Simulation summary

We ran PET-MAD-S 1.6 (machine-learned potential) on ordered GeSe0.5Te0.5 (P4/mmm, tetragonal) (at a pressure of 1 GPa) (remark: without LO-TO splitting) and found that its top zone-centre optical mode is 90 cm^-1.
We ran WC on Ce3Sn (Pm-3m, cubic) (lattice fixed to that of La3Sn) and found that its total magnetic moment per atom is 0.92 μ_B/atom.
When PbSiN2 (P3m1, trigonal) is calculated with PBE+rVV10L (remark: doubtful), the average electron effective mass is 0.59 m0.
When ordered W0.25Mo0.75S2 (Pmm2, orthorhombic) (applied [100]–[010] shear of +5.4%) is calculated with GW (G0W0 from PBE), the calculated band gap is 1.16 eV.
We ran r2SCAN on Sn3SSe2 (Immm, orthorhombic) and found that its volume per atom is 26.4 Å^3/atom.
When half-Heusler MnPtSn (F-43m, cubic) is calculated with r2SCAN, the lowest optical phonon frequency at Γ (imaginary shown as negative) is 157.1 cm^-1.
When CoNi3Si8 (Pmmm, orthorhombic) is calculated with RPBE, the volume per atom is 13.5 Å^3/atom.
We ran HSE06@PBE on In2GaAlO6 (Cm, monoclinic) and found that its calculated band gap is 2.83 eV.
We ran PET-OMat-S (machine-learned potential) on SbFeO3 (R3c) and found that its lowest optical phonon frequency at Γ (imaginary shown as negative) is 48.93 cm^-1.
When ordered Hf0.5Zr0.5O2 (P-4m2, tetragonal) (ε_[001] = -3%, uniaxial) is calculated with PW91, the calculated minimum vertical band gap is 4.053 eV.
When ordered Zr0.5Ti0.5S2 (P-4m2, tetragonal) (at a pressure of 8 GPa) is calculated with GFN1-xTB (tight binding), the volume per atom is 17.1 Å^3/atom.
We ran PBE on NaCuClI (P4/mmm, tetragonal) and found that its volume per atom is 25.1 Å^3/atom.
When HfSnO4 (Pc, monoclinic) (lattice fixed to that of HfTiO4) is calculated with PBE, the calculated band gap is 3.52 eV.
When ordered Hf1.5Zr1.5N2 (Cm, monoclinic) (ε_[001] = +1%, uniaxial) is calculated with PBEsol, the volume per atom is 13.9 Å^3/atom.
We ran r2SCAN on Cd2Zn2S3Se (R3m) (+3% uniaxial strain along [0001], other dimensions held) and found that its average electron effective mass is 0.14 m0.
When TiVO4 (Pmc21) (+2% biaxial strain in the (001) plane) is calculated with HSE03, the total magnetic moment per atom is 0.17 μ_B/atom.
We ran r2SCAN on MgZnO2 (P-3m1) (+1.2% uniaxial strain along [11-20]) and found that its mean ε_trans is -0.294 %.
When SiSe2 (P3121) (+1% biaxial strain in the (0001) plane) is calculated with RPBE, the strain energy is 1.025 meV atom⁻¹ and the mean in-plane normal stress in the tension-positive convention is 0.397 GPa.
We ran PBE0@PBE on a two-dimensional crystal of PbSnO2 (strained +1.6% along both in-plane axes) and found that its calculated minimum vertical band gap is 4.011 eV.
When ZrSi2O6 (C222) (-1% uniaxial strain along [100]) is calculated with optB88-vdW (remark: doubtful), the hole effective mass (harmonic mean over directions) is 1.944 m0.
We ran PET-MAD-S 1.6+D3(BJ) (machine-learned potential) on ordered GaTe0.5Se0.5 (P6_3mc, hexagonal) (+3% (0001) biaxial strain) (remark: without LO-TO splitting) and found that its top zone-centre optical mode is 288 cm^-1.
As measured, BiFeO3 (perovskite) has a saturation moment per atom of 0.01 μB (in a saturating field, 5 K, weak ferromagnetism of canted antiferromagnet, epitaxial film, SQUID magnetometry). We ran PBEsol on BiFeO3 (R3m, rhombohedral) (at a pressure of 12 GPa) (remark: doubtful) and found that its total magnetic moment per atom is 0.50 μ_B/atom.
We ran WC on Li2ZnOSe (P4/mmm, tetragonal) (ε_[100] = +2.4%, uniaxial) (remark: doubtful: the gap is so narrow that the bands may be crossed or inverted) and found that its calculated band gap is 0.09 eV.
We ran PBE on ordered ZnSe0.5S0.5 (P3m1, trigonal) (ε_[11-20] = -2%, uniaxial) and found that its calculated band gap is 1.47 eV.